Calculated properties

According to PBEsol, intermetallic BaSrPdZn (R3m) (in the unit cell of BaSrPdAl) has a c-axis resistivity scaling figure of merit (ρ_0λ) of 33.15 10⁻¹⁶ Ω m².